Simulation summary

## β-InGaO3, -1.6% biaxial strain in the (001) plane
LDA results
calculated smallest direct gap: 1.730 eV
experiment: unstrained InGaO3 (β-Ga2O3 type, C2/m): band gap = 3.3 eV (approximate)